Compound  Case  Method  r(Ni–C) within the adsorbate [angstrom]  Longest intra-adsorbate C-C bond length [angstrom]  Largest Ni-N bond length inside the adsorbate [angstrom]  Largest C-N bond length inside the adsorbate [angstrom]
Ni(iPr-amd)2 adsorbed on Al/Ni-terminated NiAl(110) precovered with 0.6 iPr-amd per nm²  1.64 nm² cell, iPr-amd: N,N'-diisopropylacetamidinate  rev-vdW-DF2  2.35  1.53  1.94  1.47